1. (110) Cs2TlRuF6 surface (space group Fm-3m), 9.8 Å thick film: r²SCAN+D3(BJ)-ATM E_vac − E_VBM 3.98 eV
2. Hf2PtS3Se3 (space group Cm), sheet, 2-layer: HSE06+D3 (remark: doubtful) E_vac − E_VBM 6.16 eV
3. HfS2Br2 (space group C2/m), sheet, 2-layer: SCAN+rVV10 E_vac − E_VBM 6.32 eV
4. EuFCl (space group P4/nmm), (100) surface, 6.0 Å film: HSEsol E_vac − E_VBM 4.00 eV
5. VPt3S4Se4 (space group Pm), sheet, 1 layer: rVV10 (remark: doubtful) E_vac − E_VBM 5.42 eV
6. (110) chalcopyrite BeGeN2 surface, 5.9 Å thick film: HSE E_vac − E_VBM 6.76 eV
7. SnSSe (space group P2/m), sheet, thickness 1 layer: r²SCAN+D3(BJ) E_vac − E_VBM 6.49 eV
8. ordered W0.5Mo0.5SeTe, W(Mo)^0 in a sheet, 36-atom host supercell: r²SCAN E_vac − E_VBM 5.09 eV